compound	case	functional	remark	result
wurtzite GaN with Nd on 8.33% of the cation sites	stress-free, one quasi-random Ga44Nd4N48 cell, lowest unconstrained path found for polarization reversal in 48 formula units	HSE06 on r²SCAN+rVV10 geometries	not checked against measurements	ferroelectric switching energy barrier 85.0 meV per formula unit
(Zn, Si)-codoped w-GaN with Zn on 4.17% and Si on 4.17% of cation sites	zero stress, one Ga44Zn2Si2N48 SQS supercell, coherent switching path through the planar layered-hexagonal structure	HSE06 on r²SCAN+rVV10 geometries	not checked against measurements	ferroelectric switching energy barrier 486.6 meV per formula unit
wz-GaN with a cation-site Lu concentration of 8.33%	film orientation (0001), biaxial strain -1%, one Ga44Lu4N48 SQS, switching path: uniform, via layered hexagonal	HSE06 on r²SCAN+rVV10 geometries	not checked against measurements	ferroelectric switching energy barrier 563.4 meV per formula unit
polar o-ZrO2 with 6.25% of the cations replaced by Sc and 1.56% of the O sites left vacant as compensation	(001) epitaxial film, biaxial strain of -1%, alloy modelled by one Zr30Sc2O63 SQS, spatially uniform switching where the spacer layers turn polar and the polar layers turn into spacers	r²SCAN+rVV10	not checked against measurements	ferroelectric switching energy barrier 37.5 meV per formula unit; energy of the switched state relative to the initial state, with the dopant sites unchanged 15.1 meV per formula unit; P_s along c (ΔP/2) 52.2 μC/cm²
polar o-Hf0.5Zr0.5O2 with 6.25% of the cations replaced by Cr and 1.56% of the O sites left vacant as compensation	cell relaxed to zero stress, single Hf15Zr15Cr2O63 SQS, lowest-energy polarization inversion path found with no imposed uniformity, 32 f.u.	PBEsol	not checked against measurements; the saddle is unconfirmed	ferroelectric switching energy barrier 37.7 meV per formula unit
wurtzite AlN with In on 33.3% of the cation sites	(0001) film at +1% biaxial strain, one quasi-random Al32In16N48 cell, uniform polarization reversal through the layered hexagonal structure	r²SCAN+rVV10	not checked against measurements	ferroelectric switching energy barrier 457.1 meV per formula unit; energy of the switched state relative to the initial state, with the dopant sites unchanged -0.2 meV per formula unit; P_s along c (ΔP/2) 121.2 μC/cm²
HfO2 (polar orthorhombic, Pca2_1) co-doped with La on 3.12% and Al on 3.12% of cation sites, with charge-compensating vacancies on 1.56% of the O sublattice	σ = 0, one Hf30LaAlO63 SQS supercell, coherent polarization reversal with polar/spacer layer exchange	r2SCAN	not checked against measurements; another path to the same state is lower	ferroelectric switching energy barrier 55.8 meV per formula unit
wz-GaN with a cation-site Gd concentration of 16.7%	film orientation (0001), biaxial strain -1%, one Ga40Gd8N48 SQS, switching path: uniform, via layered hexagonal	r2SCAN	not checked against measurements	ferroelectric switching energy barrier 487.3 meV per formula unit; energy of the switched state relative to the initial state, with the dopant sites unchanged 5.2 meV per formula unit
(Zn, Si)-codoped w-AlN with Zn on 8.33% and Si on 8.33% of cation sites	(0001) film biaxially strained by -3%, one Al40Zn4Si4N48 SQS, P reversal in 48 f.u., lowest path found, path unconstrained	HSE06 on r²SCAN+rVV10 geometries	not checked against measurements	ferroelectric switching energy barrier 92.9 meV per formula unit
polar o-Hf0.5Zr0.5O2 with 12.5% of the cations replaced by Lu and 3.12% of the O sites left vacant as compensation	0 GPa, one Hf14Zr14Lu4O62 quasirandom supercell, spatially uniform +P to −P switching, tetragonal pathway	HSE06 on r²SCAN+rVV10 geometries	not checked against measurements	ferroelectric switching energy barrier 27.6 meV per formula unit
Ti-doped polar orthorhombic ZrO2 (Pca2₁) with Ti on 18.8% of cation sites	0 GPa, one Zr26Ti6O64 quasirandom supercell, spatially uniform +P to −P switching, tetragonal pathway	HSE06 on r²SCAN+rVV10 geometries	not checked against measurements	ferroelectric switching energy barrier 26.4 meV per formula unit
polar o-ZrO2 with 3.12% of the cations replaced by Mn and 1.56% of the O sites left vacant as compensation	cell relaxed to zero stress, single Zr31MnO63 SQS, lowest-energy polarization inversion path found with no imposed uniformity, 32 f.u.	LDA	not checked against measurements	ferroelectric switching energy barrier 24.9 meV per formula unit
(Ca, Ta)-codoped w-GaN with Ca on 8.33% and Ta on 4.17% of cation sites	zero stress, one Ga42Ca4Ta2N48 SQS supercell, coherent switching path through the planar layered-hexagonal structure	PBEsol	not checked against measurements	ferroelectric switching energy barrier 351.8 meV per formula unit; energy of the switched state relative to the initial state, with the dopant sites unchanged 3.5 meV per formula unit; P_s along c (ΔP/2) 126.5 μC/cm²
polar o-HfO2 with 3.12% of the cations replaced by Ni and 1.56% of the O sites left vacant as compensation	0 GPa, one Hf31NiO63 quasirandom supercell, spatially uniform +P to −P switching, tetragonal pathway	HSE06 on r²SCAN+rVV10 geometries	not checked against measurements; the tetragonal structure is distorted	ferroelectric switching energy barrier 68.9 meV per formula unit
Ce-doped polar orthorhombic Hf0.5Zr0.5O2 (Pca2₁) with Ce on 12.5% of cation sites	σ = 0, one Hf14Zr14Ce4O64 SQS supercell, coherent polarization reversal with polar/spacer layer exchange	r2SCAN	not checked against measurements; another path to the same state is lower	ferroelectric switching energy barrier 59.3 meV per formula unit
Mo-substituted orthorhombic Pca2_1 HfO2 (Mo on 12.5% of cation sites) compensated by vacancies on 6.25% of cation sites	zero stress, single Hf26Mo4O64 SQS, homogeneous polarization switching via Pbcm, O ions crossing the cation planes	r²SCAN+rVV10	not checked against measurements	ferroelectric switching energy barrier 130.4 meV per formula unit; energy of the switched state relative to the initial state, with the dopant sites unchanged -0.1 meV per formula unit; P_s along c (ΔP/2) 78.9 μC/cm²
polar o-ZrO2 with 3.12% of the cations replaced by Mg and 1.56% of the O sites left vacant as compensation	ε = -3% (biaxial), (001) film, Zr31MgO63 SQS supercell, uniform P reversal, oxygen moving across the cation planes via a Pbcm structure	r2SCAN	not checked against measurements	ferroelectric switching energy barrier 98.5 meV per formula unit; energy of the switched state relative to the initial state, with the dopant sites unchanged -0.1 meV per formula unit; P_s along c (ΔP/2) 63.6 μC/cm²
wz-Al0.75Sc0.25N with a cation-site La concentration of 8.33%	film orientation (0001), biaxial strain +3%, one Al32Sc12La4N48 SQS, switching path: uniform, via layered hexagonal	r²SCAN+rVV10	not checked against measurements	ferroelectric switching energy barrier 177.5 meV per formula unit; energy of the switched state relative to the initial state, with the dopant sites unchanged 25.9 meV per formula unit; P_s along c (ΔP/2) 92.8 μC/cm²
wz-ZnO with a cation-site Sr concentration of 4.17%	cell relaxed to zero stress, single Zn46Sr2O48 SQS, lowest-energy polarization inversion path found with no imposed uniformity, 48 f.u.	r²SCAN+rVV10	not checked against measurements	ferroelectric switching energy barrier 59.2 meV per formula unit
polar orthorhombic (Pca21) Hf0.5Zr0.5O2 with Al on 3.12% of the cation sites and F on 1.56% of the anion sites	stress-free, one quasi-random Zr16Hf15AlO63F cell, uniform polarization reversal through the tetragonal structure	LDA	not checked against measurements	ferroelectric switching energy barrier 49.3 meV per formula unit; energy of the switched state relative to the initial state, with the dopant sites unchanged 9.0 meV per formula unit; P_s along c (ΔP/2) 53.4 μC/cm²
Pca2_1 HfO2:Ce (12.5% of cation sites) with the dopants placed in successive adjacent cation planes perpendicular to the polar phase's c axis	Hf28Ce4O64 cell at zero stress, coherent polarization reversal along the Pbcm pathway, O ions moving across the cation planes	HSE06 on r²SCAN+rVV10 geometries	not checked against measurements	ferroelectric switching energy barrier 193.7 meV per formula unit
HfO2 (polar orthorhombic, Pca2_1) co-doped with Y on 3.12% and Sc on 3.12% of cation sites, with charge-compensating vacancies on 1.56% of the O sublattice	0 GPa, one Hf30YScO63 quasirandom supercell, spatially uniform +P to −P switching, tetragonal pathway	r2SCAN	not checked against measurements	ferroelectric switching energy barrier 67.3 meV per formula unit; energy of the switched state relative to the initial state, with the dopant sites unchanged 10.2 meV per formula unit; P_s along c (ΔP/2) 48.3 μC/cm²
6.25 cat% La-doped polar orthorhombic ZrO2 (Pca21) with charge-compensating vacancies on 1.56% of the oxygen sites and dopants sequentially filling neighboring cation layers perpendicular to the c axis	Zr30La2O63 cell at zero stress, coherent polarization reversal along the Pbcm pathway, O ions moving across the cation planes	PBEsol	not checked against measurements	ferroelectric switching energy barrier 113.9 meV per formula unit; energy of the switched state relative to the initial state, with the dopant sites unchanged 0.0 meV per formula unit; P_s along c (ΔP/2) 61.7 μC/cm²
polar o-Hf0.5Zr0.5O2 with 3.12% of the cations replaced by Ca and 1.56% of the O sites left vacant as compensation	(001)-oriented film at -3% epitaxial strain, biaxial, one Zr16Hf15CaO63 special quasirandom structure, uniform switching through the t-phase	r²SCAN+rVV10	not checked against measurements	ferroelectric switching energy barrier 53.3 meV per formula unit; energy of the switched state relative to the initial state, with the dopant sites unchanged 24.3 meV per formula unit; P_s along c (ΔP/2) 57.3 μC/cm²
polar orthorhombic (Pca21) ZrO2 with Ba on 3.12% of the cation sites and compensating vacancies on 1.56% of the O sites	(001) film at -2% biaxial strain, one quasi-random Zr31BaO63 cell, uniform polarization reversal with oxygen crossing the cation planes, through Pbcm	r2SCAN	not checked against measurements	ferroelectric switching energy barrier 119.9 meV per formula unit; energy of the switched state relative to the initial state, with the dopant sites unchanged -0.1 meV per formula unit; P_s along c (ΔP/2) 62.1 μC/cm²
wz-AlN with a cation-site Sc concentration of 8.33%	film orientation (0001), biaxial strain -1%, one Al44Sc4N48 SQS, switching path: uniform, via layered hexagonal	r2SCAN	not checked against measurements	ferroelectric switching energy barrier 465.0 meV per formula unit; energy of the switched state relative to the initial state, with the dopant sites unchanged 0.0 meV per formula unit
Ce-doped polar orthorhombic ZrO2 (Pca2₁) with Ce on 12.5% of cation sites	0 GPa, one Zr28Ce4O64 quasirandom supercell, spatially uniform +P to −P switching, tetragonal pathway	r2SCAN	not checked against measurements	ferroelectric switching energy barrier 24.5 meV per formula unit; energy of the switched state relative to the initial state, with the dopant sites unchanged 2.9 meV per formula unit; P_s along c (ΔP/2) 45.7 μC/cm²
polar orthorhombic (Pca21) Hf0.5Zr0.5O2	ε = -1% (biaxial), (001) film, Hf16Zr16O64 SQS supercell, uniform P reversal, oxygen moving across the cation planes via a Pbcm structure	r2SCAN	not checked against measurements	ferroelectric switching energy barrier 159.8 meV per formula unit; P_s along c (ΔP/2) 67.5 μC/cm²
polar orthorhombic (Pca21) ZrO2 with Ca on 3.12% of the cation sites and compensating vacancies on 1.56% of the O sites	(111) film at -1% biaxial strain, one quasi-random Zr31CaO63 cell, lowest unconstrained path found for polarization reversal in 32 formula units	HSE06 on r²SCAN+rVV10 geometries	not checked against measurements	ferroelectric switching energy barrier 26.3 meV per formula unit
wz-Al0.67Sc0.33N with a cation-site In concentration of 8.33%	cell relaxed to zero stress, single Al28Sc16In4N48 SQS, lowest-energy polarization inversion path found with no imposed uniformity, 48 f.u.	r2SCAN	not checked against measurements	ferroelectric switching energy barrier 65.5 meV per formula unit
polar o-HfO2 with 6.25% of the cations replaced by Al and 1.56% of the O sites left vacant as compensation	ε = 0% (biaxial), (111) film, Hf30Al2O63 SQS supercell, uniform P reversal, oxygen moving across the cation planes via a Pbcm structure	r2SCAN	not checked against measurements	ferroelectric switching energy barrier 171.7 meV per formula unit; energy of the switched state relative to the initial state, with the dopant sites unchanged 13.7 meV per formula unit; P_s along c (ΔP/2) 74.0 μC/cm²
polar o-ZrO2 with 6.25% of the cations replaced by Gd and 1.56% of the O sites left vacant as compensation	(001)-oriented film at +3% epitaxial strain, biaxial, one Zr30Gd2O63 special quasirandom structure, uniform switching through the t-phase	LDA	not checked against measurements; the tetragonal structure is no minimum here, so the path may pass by others	ferroelectric switching energy barrier 20.2 meV per formula unit; energy of the switched state relative to the initial state, with the dopant sites unchanged 11.1 meV per formula unit; P_s along c (ΔP/2) 42.3 μC/cm²